formula, case, theory, remark, IR band intensity per simulation cell (electric field along the surface normal) [km/mol]
(101)-oriented alpha-cristobalite SiO2 with 4.9 Q3 Si-OH surface sites per nm², "band of the O-H stretch of OH bonded to Si (one mode per cell) at the reacting site after the step O-H* + Hf(OMe)4 → O-Hf(OMe)3* + MeOH, cell covering 1.6 square nanometres", GGA-PBEsol, not checked against measurements; the product may have lower forms, 6.8
otherwise H-covered Si(110), "band of the rock of CH3 bonded to Si (mixed with the wag of SiH2 bonded to C and Si; the higher in wavenumber of 2 such; 2 modes per cell) at the reacting site before the step SiH2CH3* → SiH* + CH4(g) (at two bonded surface atoms (Si-SiH2CH3 and Si-H)), 1.3 nm² cell", rev-vdW-DF2, not checked against measurements, 99